First-principles data

HISS predicts that a Ge dangling bond (backed by two Ge and one O) near the interface of GeO2 on Ge(001) (0.9 Å into the Ge from interface 1, total charge +1, reaction: Ge-H → bare Ge + H in a nearby bond) (remark: one path at one site in one model; not checked against measurements) has an energy of the transition state relative to the neutral passivated site alone and a hole at the valence edge of Ge of 2.47 eV.